Simulation summary

PBEsol gives a substitutional Ge impurity at the As site (Ge_As) in Nb2CAs MAX phase (substitution level 1/8) a density of electronic states g(E) within roughly 0.4 eV on either side of the Fermi level of 0.351 states/eV per atom.
PBEsol gives a substitutional Pt impurity at the Ag site (Pt_Ag) (site 2 of 2) in orthorhombic Ag3In (space group Cmmm, no. 65) (+0.5% biaxial strain in the (110) plane, 1/24 doping) a density of electronic states g(E) within roughly 0.4 eV on either side of the Fermi level of 0.300 states/eV per atom.
PBE+D3(BJ) predicts that trigonal NbWS3Se (space group P3m1, no. 156) (at a (0001) biaxial strain of +2%) (remark: doubtful) has a density of electronic states g(E) within roughly 0.4 eV on either side of the Fermi level of 0.374 states/eV per atom.
PBE predicts that Mg3ZnSe4 (space group Pm-3m) (remark: doubtful) has a density of electronic states g(E) within roughly 0.4 eV on either side of the Fermi level of 0.065 states/eV per atom.
LDA gives Fe3GaN (space group Pm-3m) (remark: doubtful) a density of electronic states g(E) within roughly 0.4 eV on either side of the Fermi level of 1.250 states/eV per atom.
PBE predicts that a two-dimensional crystal of ordered NbWS2Te0.5Se1.5 has a density of electronic states g(E) within roughly 0.4 eV on either side of the Fermi level of 0.489 states/eV per atom.
PBE+D3 gives a substitutional P impurity at the Ge site (P_Ge) in zinc blende Sn0.5Ge0.5 (6.25% P doping) a density of electronic states g(E) within roughly 0.4 eV on either side of the Fermi level of 0.133 states/eV per atom.
PBEsol gives V substituting for Si (site 2 of 5) in Si5CGe4 (space group R3m) (1 in 15) a density of electronic states g(E) within roughly 0.4 eV on either side of the Fermi level of 0.191 states/eV per atom, a DOS spin polarization near E_F of 36.66 %, a total spin moment m_s of the cell of 1.215 Bohr magnetons and a largest atomic spin magnetic moment of 1.109 Bohr magnetons.